MoPt₃Cu₂ (space group P4/mmm) was studied in optPBE-vdW, where its density of states within about 0.4 eV of the Fermi level equals 0.704 states/eV per atom.

A neutral N interstitial in VW3CN3 (space group P3m1) (32-atom cell) was studied in optB86b-vdW, where its density of states within about 0.4 eV of the Fermi level equals 0.336 states/eV per atom.

A neutral vacancy on the Sc sublattice in MgSc₂ZrO (space group P4/mmm) (calculated in a cell of 40 atoms) was studied in hybrid DFT (HSE06), where its density of states within about 0.4 eV of the Fermi level equals 0.483 states/eV per atom.

Within DFT (r2SCAN), a neutral Se-on-Te antisite defect in In₅Te₂SeS₂ (space group C2/m) (calculated in a cell of 30 atoms) is found to have a density of states within about 0.4 eV of the Fermi level of 0.357 states/eV per atom.

Hf₄FeNiAs₂ (space group Pm) was studied in BEEF-vdW, where its density of states within about 0.4 eV of the Fermi level equals 0.712 states/eV per atom.

Within DFT-LDA, a neutral Nb-on-Cr antisite in Nb3Cr (space group Fm-3m) (32-atom cell) is found to have a density of states within about 0.4 eV of the Fermi level of 1.279 states/eV per atom.

Au substituting for Pd in RhPd₃As₈ (space group R3̄) (substitution level 1/6) was studied in DFT (r2SCAN), where its density of states within about 0.4 eV of the Fermi level equals 0.258 states/eV per atom.

Pb substituting for Sn in Nb₆IrSn (space group Pm3̄) (substitution level 1/4) was studied in DFT (PBEsol), where its density of states within about 0.4 eV of the Fermi level equals 1.039 states/eV per atom.

Within hybrid DFT (HSE06), a neutral Na interstitial in Rb2NaVF6 (space group Fm-3m) (30-atom cell) is found to have a density of states within about 0.4 eV of the Fermi level of 0.134 states/eV per atom, a spin polarisation near the Fermi level of 100 %, a net spin moment of the cell of 7 μB and a largest spin moment on one atom of 2.097 μB.

Within hybrid DFT (HSE06), Ni substituting for Ir (next to 10 Ir and 2 Ti) in TiIr7 (space group Fm-3m) (1 in 28) is found to have a density of states within about 0.4 eV of the Fermi level of 0.509 states/eV per atom.

Zr₆Sn₂O (space group P4/mnc) was studied in rev-vdW-DF2, where its density of states within about 0.4 eV of the Fermi level equals 0.696 states/eV per atom.

N substituting for O (site 3 of 3) in WPO5 (space group C2/c) (1 in 20) was studied in mBEEF, where its density of states within about 0.4 eV of the Fermi level equals 0.360 states/eV per atom.

Ca substituting for Y in Y₂IrAl₃ (space group P6₃/mmc) (substitution level 1/12) was studied in hybrid DFT (HSE06), where its density of states within about 0.4 eV of the Fermi level equals 0.281 states/eV per atom.

P substituting for N (next to 5 Ti and 1 Zr) in ZrTi₄N₅ (space group I4/m) (substitution level 1/15) was studied in DFT (PBEsol), where its density of states within about 0.4 eV of the Fermi level equals 0.431 states/eV per atom.

Within DFT (PBEsol), Zn substituting for In in PdAu₅In₂ (space group Pbam) (Zn doping level: 6.25%) is found to have a density of states within about 0.4 eV of the Fermi level of 0.347 states/eV per atom.

Within hybrid DFT (HSE06), a neutral vacancy on the Ge sublattice (site 3 of 3) in Ba₂InGa₃Ge₄ (space group P4̄m2) (calculated in a cell of 30 atoms) is found to have a density of states within about 0.4 eV of the Fermi level of 0.318 states/eV per atom.

Within DFT (r2SCAN), Sb substituting for Sn in Mo₆SnSe₈ (space group R3̄) (substitution level 1/4) is found to have a density of states within about 0.4 eV of the Fermi level of 0.421 states/eV per atom.

Zr₃ZnIn₂ (space group P4/mmm) was studied in DFT (r2SCAN), where its density of states within about 0.4 eV of the Fermi level equals 0.645 states/eV per atom.

Within DFT (PBEsol), AgCu₄Bi (space group F4̄3m) (remark: doubtful) is found to have a density of states within about 0.4 eV of the Fermi level of 0.241 states/eV per atom.

Within hybrid DFT (HSE06), Sn₃Pb (space group I4̄2d) (remark: doubtful: the k-mesh, or the interpolation on it, may be too coarse) is found to have a density of states within about 0.4 eV of the Fermi level of 0.438 states/eV per atom.

Zr₃TiRh₄ (space group P4/mmm) was studied in hybrid DFT (HSE06), where its density of states within about 0.4 eV of the Fermi level equals 0.671 states/eV per atom.

Within HSE12s, neutral H in an interstitial position in Pd₂AuTe₆ (space group P3̄1m) (calculated in a cell of 27 atoms) (remark: doubtful: the cells may differ in a second way, such as a distortion that only some of them made, so their differences needn't come from the stated change) is found to have a density of states within about 0.4 eV of the Fermi level of 0.420 states/eV per atom.

Cu3AsS4 (space group P-43m) was studied in AM05, where its density of states within about 0.4 eV of the Fermi level equals 0.396 states/eV per atom.

Within vdW-DF-cx, Sr₂PtZn₃Ga₄ (space group C222) is found to have a density of states within about 0.4 eV of the Fermi level of 0.423 states/eV per atom.

A neutral vacancy on the Ni sublattice (5-fold site) in CaBe2Ge2-type CeNi₂As₂ (calculated in a cell of 30 atoms) was studied in DFT (r2SCAN) (remark: doubtful: the cell isn't fully relaxed), where its density of states within about 0.4 eV of the Fermi level equals 0.875 states/eV per atom, its net spin moment of the cell equals 0.030 μB and its largest spin moment on one atom equals 0.782 μB.

Fe2MnSnN (space group P4/mmm) was studied in hybrid DFT (HSE06), where its density of states within about 0.4 eV of the Fermi level equals 0.211 states/eV per atom, its spin polarisation near the Fermi level equals -23.46 % and its largest spin moment on one atom equals 3.479 μB.

Within DFT (PBEsol), Mg substituting for Zn in YSc2Zn (space group P4/mmm) (1 in 8) is found to have a density of states within about 0.4 eV of the Fermi level of 1.281 states/eV per atom.

Within DFT (PBEsol), a neutral In-on-Zr antisite in Sc5ZrIn4 (space group P4/mmm) (40-atom cell) is found to have a density of states within about 0.4 eV of the Fermi level of 0.903 states/eV per atom.

Within optB88-vdW, a neutral W vacancy (next to 4 Se and 2 Te) in Ta2W2Se7Te (space group Pm) (24-atom cell) is found to have a density of states within about 0.4 eV of the Fermi level of 0.397 states/eV per atom.

Within hybrid DFT (HSE06), Hf₂Ta₅NbC₆ (space group R3m) (large pair separation) is found to have a density of states within about 0.4 eV of the Fermi level of 0.322 states/eV per atom.

Within hybrid DFT (HSE06), MgLaRhGe₂ (space group I4̄m2) is found to have a density of states within about 0.4 eV of the Fermi level of 0.358 states/eV per atom.

A neutral Mg vacancy (next to 10 Mg, 1 Si and 1 Zn) in Mg14ZnSi (space group P-6m2) (32-atom cell) was studied in r²SCAN+rVV10, where its density of states within about 0.4 eV of the Fermi level equals 0.374 states/eV per atom.